## titanium trifluoride (space group No. 221), cobalt atom occupying a titanium lattice site, 1 in 8
DFT-PBEsol results
DOS within ~0.4 eV of E$_F$: 0.546 states/eV per atom
spin polarization near E$_F$: 43.00 %
cell spin magnetic moment: 7.728 μ_B
maximum atom-resolved spin moment: 2.404 μ_B

## Fe$_2$Pt$_3$Ni$_3$ (space group No. 98), neutral iron antisite on the platinum site (next to 4 Fe, 4 Ni and 4 Pt), 32-atom cell, from the pure elements
PET-OMat-S (machine-learned potential) results
ΔE$_f$: 0.2 eV